Simulation summary

[r2SCAN ΔSCF on r2SCAN+rVV10 geometries] dehydrated a-SiO2 surface carrying free OH groups (1.4 per nm²) alongside strained, exposed Si atoms, O atom (bonded to C, and to Si of the surface) of intact adsorbed MeCHO, adsorption density 0.69 nm⁻² (remark: its lab check passed, but had no case like this; one small patch, and a learned potential made the glass; the surface is metastable, as it has a lower form; at best metastable, as a reacted form is lower): ΔBE_initial(O 1s) vs. substrate peak = 2.65 eV
[r2SCAN ΔSCF on r2SCAN+rVV10 geometries] bare a-InGaZnO4, O atom (in HO2; bonded to O, and to Zn of the surface; accepting an H bond from O) of reacted H2O2 (split into HO2 (on Zn) and H (on O)), adsorption density 0.86 nm⁻² (remark: its lab check passed, but had no case like this; one small patch, and a learned potential made the glass; other products may be lower): ΔBE_initial(O 1s) vs. substrate peak = 1.29 eV
[r2SCAN ΔSCF on r2SCAN+rVV10 geometries] hydroxylated (-111) surface of monoclinic HfO2 with 2.3 terminal and 2.3 bridging OH groups per nm², O atom (bonded to H and O; donating an H bond to O) of intact adsorbed H2O2, adsorption density 0.76 nm⁻² (remark: its lab check passed, but had no case like this): ΔBE_initial(O 1s) vs. substrate peak = 1.85 eV
[PBEsol ΔSCF on HSE06 geometries] SiO2 on Si(001) (model 4), O atom (bonded to 2 Si at 1.60 Å with an angle of 148°; 3.4 Å from the defect's centre; 6.6 Å into the amorphous SiO2 from the interface) at a Si dangling bond (backed by three O) (charge 0; spin moment 1 μB; 3.3 Å into the amorphous SiO2 from the interface) in a stack (remark: atoms' shifts narrowly missed their lab check; one small model of the interface): O 1s ΔBE, initial-state part (with defect minus without, same atom) = 0.02 eV, O 1s chemical shift due to final-state effects, relative to the same atom in the defect-free system = -0.02 eV
[r2SCAN ΔSCF on r2SCAN+rVV10 geometries] hydroxylated hexagonal La2O3(0001) surface at a coverage of 10.0 OH nm⁻², O atom (in CH3O3S; bonded to S, and to 2 La of the surface; accepting an H bond from O) of the adsorbed product of the step OH* + MeSO3H → O3SMe* + H2O, adsorption density 0.83 nm⁻² (remark: its lab check passed, but had no case like this; one of several forms of this termination; the surface is metastable, as it has a lower form; the substrate's O line converged slowly; the product may have lower forms): ΔBE_initial(O 1s) vs. substrate peak = 2.60 eV
[r2SCAN ΔSCF on r2SCAN+rVV10 geometries] hydroxylated α-Al2O3(0001) termination with 15.3 μ-OH/nm², O atom (in a molecule with no bond to the surface; bonded to C; accepting 2 H bonds from O) of intact adsorbed acetylacetone (enol), adsorption density 0.73 nm⁻²: ΔBE_initial(O 1s) vs. substrate peak = 2.06 eV
[r2SCAN ΔSCF on r2SCAN+rVV10 geometries] p(2×2) asymmetric-dimer reconstruction of clean Si(100), O atom (bonded to C, and to Si of the surface; O-C 1.20 Å, O-surface Si 1.95 Å) of intact adsorbed Mo(CO)6, adsorption density 0.85 nm⁻² (remark: not checked against measurements; at best metastable, as a reacted form is lower): initial-state part of the O 1s shift (relative to O bonded to C in gaseous hexacarbonylmolybdenum) = 0.84 eV
[PBEsol ΔSCF on HSE06 geometries] SiO2 on Si0.5Ge0.5(001) biaxially strained to the Si lattice constant, O atom (bonded to 2 Si at 1.61 to 1.67 Å with an angle of 134°; 3.0 Å from the defect's centre; 1.4 Å into the amorphous SiO2 from the interface) at a Si dangling bond (backed by two Si and one Ge, a centre of the Pb family) with B in place of the Si (charge -1; spin moment 1 μB; 1.1 Å into the Si0.5Ge0.5 from the interface) in a stack (remark: atoms' shifts narrowly missed their lab check; one small model of the interface; the alloy is an ordered stand-in): O 1s ΔBE, initial-state part (with defect minus without, same atom) = -0.45 eV, O 1s chemical shift due to final-state effects, relative to the same atom in the defect-free system = -0.02 eV